{"formula": "YMg5Sn6", "sg": "C2/m", "xc": "DFT (r2SCAN)", "worst-axis resistivity scaling figure of merit ρ0 × λ [×10⁻¹⁶ Ω m²]": 38.9}
{"formula": "Ru5Cr", "sg": "Cm", "xc": "DFT (r2SCAN)", "worst-axis resistivity scaling figure of merit ρ0 × λ [×10⁻¹⁶ Ω m²]": 12.0}
{"formula": "HgGeS", "sg": "Pmmn", "xc": "r²SCAN+rVV10", "worst-axis resistivity scaling figure of merit ρ0 × λ [×10⁻¹⁶ Ω m²]": 230}
{"formula": "Co4YSi", "sg": "P-6m2", "xc": "DFT (r2SCAN)", "worst-axis resistivity scaling figure of merit ρ0 × λ [×10⁻¹⁶ Ω m²]": 13.3, "spin polarisation of the current [%]": 54}
{"formula": "RhZr3S", "sg": "Cmcm", "xc": "DFT (r2SCAN)", "worst-axis resistivity scaling figure of merit ρ0 × λ [×10⁻¹⁶ Ω m²]": 42.4}
{"formula": "InZnPt6", "sg": "P4/mmm", "xc": "DFT (r2SCAN)", "worst-axis resistivity scaling figure of merit ρ0 × λ [×10⁻¹⁶ Ω m²]": 9.07}
{"formula": "LaNi2Al", "sg": "R-3m", "xc": "DFT (r2SCAN)", "worst-axis resistivity scaling figure of merit ρ0 × λ [×10⁻¹⁶ Ω m²]": 17.1}
{"formula": "Al3Cu2Fe", "sg": "P4/mmm", "xc": "DFT (r2SCAN)", "worst-axis resistivity scaling figure of merit ρ0 × λ [×10⁻¹⁶ Ω m²]": 44.4}
{"formula": "In8Ga5Sn", "sg": "I-4", "xc": "DFT (r2SCAN)", "worst-axis resistivity scaling figure of merit ρ0 × λ [×10⁻¹⁶ Ω m²]": 13.7}
{"formula": "Ga3CuHf4", "sg": "Pmm2", "xc": "DFT (r2SCAN)", "worst-axis resistivity scaling figure of merit ρ0 × λ [×10⁻¹⁶ Ω m²]": 25.3}
{"formula": "Mg4YBa3", "sg": "P4/mmm", "xc": "DFT (r2SCAN)", "worst-axis resistivity scaling figure of merit ρ0 × λ [×10⁻¹⁶ Ω m²]": 43.7, "spin polarisation of the current [%]": -5}
{"formula": "Pd3Sc4", "sg": "R-3m", "xc": "DFT (r2SCAN)", "worst-axis resistivity scaling figure of merit ρ0 × λ [×10⁻¹⁶ Ω m²]": 15.2}
{"formula": "In2Ag2Ba", "sg": "Pnma", "xc": "DFT (r2SCAN)", "worst-axis resistivity scaling figure of merit ρ0 × λ [×10⁻¹⁶ Ω m²]": 32.5}
{"formula": "CoYSi", "sg": "P4/nmm", "xc": "DFT (r2SCAN)", "worst-axis resistivity scaling figure of merit ρ0 × λ [×10⁻¹⁶ Ω m²]": 53.8}
{"formula": "GaIrNiTi", "sg": "I-4m2", "xc": "DFT (r2SCAN)", "worst-axis resistivity scaling figure of merit ρ0 × λ [×10⁻¹⁶ Ω m²]": 71.2}
{"formula": "Sc3MgCu8", "sg": "P3m1", "xc": "DFT (r2SCAN)", "worst-axis resistivity scaling figure of merit ρ0 × λ [×10⁻¹⁶ Ω m²]": 18.9}